Simulation summary

| Compound | Symmetry | Case | Functional | Result |
|---|---|---|---|---|
| Sc2GeSe4 | R-3m | - | r²SCAN+D4 | ρ 4.76 g/cm³; E_hull (compound itself excluded from the hull) 98 meV atom⁻¹ |
| SrZn2Sb2 | P-3m1 | (01-13) surface plane | r²SCAN+rVV10 | specific surface energy 0.61 J/m² |
| luzonite-type InGa3As4 | - | - | r²SCAN+rVV10 | ρ 5.43 g/cm³; E_hull (compound itself excluded from the hull) 20 meV atom⁻¹; atomisation energy per atom 3.40 eV/atom |
| CuScO3 | Pnma | - | r²SCAN+U with independent particles and r²SCAN+U's gap, at long wavelengths | Δn(ω→0) in the IPA 0.108; n(0) (IPA) 3.22 |
| AgBiHg2Ti4O12 | Immm | - | r²SCAN+rVV10 | net magnetization 0.00 Bohr magnetons per atom |
| La2O2(O2) | P-1 | - | r²SCAN+rVV10 | formation enthalpy -3.08 eV/atom |
| Na2ZnSnS4 | Pc | - | r²SCAN+rVV10 | net magnetization 0.00 Bohr magnetons per atom |
| KNaCu6S4 | R-3m | - | r²SCAN+rVV10 | pressure derivative of the average refractive index (dn/dP) 66.14 10⁻³ per GPa; largest stress-optical coefficient 35.14 per TPa; maximum acousto-optic figure of merit M2 for longitudinal waves 147.67 10⁻¹⁵ s³/kg; highest value of the Brillouin figure n⁷p²/(ρv) 3511 10⁻⁹ m² s/kg |
| La4ThPo5 | I4/m | - | r2SCAN | net magnetization 0.00 Bohr magnetons per atom |
| LiCa3Al6O12 | R3m | - | r²SCAN, at 300 K with vibrations | r2SCAN volume at 300 K including vibrational effects 16.60 Å3/atom |
| Mg2SnSiN4 | I-42m | - | r2SCAN | compression modulus 164 GPa |
| Co3Pt | Pm-3m | - | r2SCAN | compression modulus 208 GPa |
| LaPtTe | Pnma | - | r2SCAN | mean atomic volume 26.6 Å3/atom |
| Sc3Zr2N4 | R-3m | - | r2SCAN | net magnetization 0.00 Bohr magnetons per atom |
| Tb3Cu3Sb4 | I-43d | - | r2SCAN | ε(0) 30.4 |
| CuCdScO3 | R3m | - | r²SCAN+rVV10 | net magnetization 0.00 Bohr magnetons per atom |